Computed values

## cubic Y2O3, silicon–hafnium complex (Si_Y–Hf_Y), lowest-energy configuration for each charge state
hybrid DFT (HSE06) results
remark: not checked against measurements
defect relaxation volume in charge state -1 at EF = E_VBM: -0.7 Å^3
V_rel (q = -1, EF = CBM): -5.4 Å^3

## zinc-blende SiC, sulfur interstitial (S_i), lowest-energy structure on the migration pathway
hybrid DFT (HSE06) results
remark: not checked against measurements
defect relaxation volume in charge state +2 at EF = E_VBM: 20.2 Å^3
V_rel (q = +2, EF = CBM): 19.4 Å^3

## Si2N2O (space group Cmc21), B on Si's site next to C on N's site, in its lowest form at each charge
DFT (r2SCAN) results
remark: not checked against measurements
relaxation volume ΔV_rel of the 0 charge state: -9.4 Å^3
biaxial strain coefficient of the formation energy, (001) plane, tensile strain positive, charge state q = 0: 209 meV/%
dE_f/dε (uniaxial stress ∥ [100], tensile ε > 0, q = 0): 149 meV/%

## α-quartz SiO2 (space group P3221), Ge on Si's site next to interstitial Cu, in its lowest form at each charge
HSEsol results
remark: not checked against measurements
defect relaxation volume in charge state +2 at EF = E_VBM: 0.5 Å^3
V_rel (q = +2, EF = CBM): 33.9 Å^3

## zinc-blende ZnS, nitrogen interstitial (N_i), lowest-energy structure on the migration pathway
DFT (r2SCAN) results
remark: a rival form or path lies close; not checked against measurements
defect relaxation volume in charge state -1 at EF = E_VBM: 11.3 Å^3
V_rel (q = -1, EF = CBM): 1.9 Å^3

## w-AlN, zinc–beryllium complex (Zn_Al–Be_Al), lowest-energy configuration for each charge state
DFT (r2SCAN) results
remark: not checked against measurements
defect relaxation volume in charge state -1 at EF = E_VBM: -0.7 Å^3
V_rel (q = -1, EF = CBM): -7.4 Å^3
formation energy shift per percent of tensile biaxial (001) strain, q = -1, at EF = EV: -128 meV/%
strain derivative of the defect formation energy for uniaxial stress along [100] (tensile strain positive), charge state -1, EF at the VBM, minimum over defect orientations: -47 meV/%
maximum strain derivative of the defect formation energy over orientations, uniaxial tension along [100], charge state -1, Fermi level at the VBM: -44 meV/%

## alpha-Al2O3, substitutional technetium impurity at the aluminum site (Tc_Al), lowest-energy configuration for each charge state
DD-r²SCAN results
remark: not checked against measurements
relaxation volume ΔV_rel of the 0 charge state: 7.8 Å^3

## zinc-blende InP, vacancy–sulfur complex (V_P–S_P), lowest-energy structure on the migration pathway
DFT (r2SCAN) results
remark: the pair may not be bound; this method missed its lab check
defect relaxation volume in charge state +2 at EF = E_VBM: -3.6 Å^3
V_rel (q = +2, EF = CBM): 23.8 Å^3